DFT results

compound & symmetry & functional & vibrational free energy (50 K) [meV/atom] & vibrational free energy (100 K) [meV/atom] & vibrational free energy (200 K) [meV/atom] & vibrational free energy (298 K) [meV/atom] & vibrational free energy (600 K) [meV/atom] & vibrational free energy (1000 K) [meV/atom] \\
\hline
Zr3Cu4Si6 & I4/mmm & r²SCAN & 43 & 42 & 29 & 7 & -101 & -303 \\
AgGaGeSe$_4$ & I-4, #82 & r2SCAN+rVV10 & 27 & 21 & -2 & -37 & -186 & -443 \\
AuAlTe2 & Ibam & r2SCAN+rVV10 & 24 & 16 & -14 & -54 & -220 & -500 \\
Sc$_4$GeTe$_4$ & C2/m, #12 & r2SCAN+rVV10 & 27 & 22 & 1 & -32 & -175 & -424 \\